According to r²SCAN with HSE06 band edges, indium-site praseodymium in corundum-type diindium trioxide has an emission width at 300 K (electron capture at charge +1) of 0.56 eV.
At the DD-RSH-CAM level, an oxygen vacancy in layered perovskite lanthanum dititanate in P2<sub>1</sub> (Wyck. 2a, frac. coords. 0.4 0.76 0.06) (remark: further charges may be stable) shows an emission width at 300 K (hole capture at charge +1) of 0.77 eV.
According to r²SCAN+rVV10 with HSE06 band edges, arsenic-site silicon in Sr<sub>3</sub>As<sub>4</sub> in Fdd2 (16b position, fractional coordinates 0.09, 0.5, 0.0) has an emission width at 300 K (hole capture at charge -1) of 0.25 eV.
According to r²SCAN with HSE06 band edges, mercury-site lithium in MgHgZn<sub>2</sub>S<sub>4</sub> in I-42m (remark: further charges may be stable) has an emission width at 300 K (electron capture at charge 0) of 0.50 eV.
At the r²SCAN with HSE06 band edges level, yttrium-site zirconium in YBS<sub>3</sub>O<sub>12</sub> in C2/c shows an emission width at 300 K (hole capture at charge 0) of 0.77 eV.
According to r²SCAN with HSE06 band edges, S on Al's site in Ag2Al2TeS3 in C2 (remark: further charges may be stable) has an emission width at 300 K (electron capture at charge 0) of 0.36 eV.
At the r²SCAN with HSE06 band edges level, an oxygen vacancy in Sc<sub>2</sub>TeO<sub>6</sub> (scandium tellurate) in P4<sub>2</sub>/mnm (4f site at (0.29, 0.29, 0)) (remark: further charges may be stable) shows an emission width at 300 K (electron capture at charge +1) of 0.71 eV.
At the HSE level, titanium at an interstitial site in Si<sub>2</sub>ON<sub>2</sub> (disilicon dinitride oxide) in Cmc2<sub>1</sub> shows an emission width at 300 K (hole capture at charge +1) of 0.63 eV.
At the r²SCAN+rVV10 with HSE06 band edges level, tin-site nickel in SnS<sub>2</sub> (stannic sulfide) in R-3m (crystallographic site 6c, frac. coords. [0, 0, 0.44]) (remark: further charges may be stable) shows an emission width at 300 K (hole capture at charge -1) of 0.36 eV.
At the r²SCAN+rVV10 with HSE06 band edges level, aluminum-site vanadium in Ba<sub>2</sub>CaAl<sub>2</sub>P<sub>4</sub> in C2/m shows an emission width at 300 K (electron capture at charge +1) of 0.30 eV.
According to r²SCAN with HSE06 band edges, strontium-site lanthanum in Sr<sub>2</sub>GaNbO<sub>6</sub> in I4/m (remark: further charges may be stable) has an emission width at 300 K (hole capture at charge 0) of 0.65 eV.
According to r²SCAN with HSE06 band edges, Al vacancy in Al3O3N in R-3m (site 3a at 0 0 0) (remark: further charges may be stable) has an emission width at 300 K (electron capture at charge -2) of 0.79 eV.